Simulation summary

| Crystal | Symmetry | Case | Theory | Distance from the V atom to its nearest neighbour, S (charge +1) [Å] | Displacement of the V atom from the lattice site (charge +1) [Å] | Distance from the V atom to its nearest neighbour, S (charge 0) [Å] | Displacement of the V atom from the lattice site (charge 0) [Å] |
|---|---|---|---|---|---|---|---|
| cubic Zn4SeS3 | P-43m, #215 | substitutional vanadium impurity at the Zn site, ordered alloy | DD-RSH-CAM | 2.32 | 0.02 | 2.41 | 0.17 |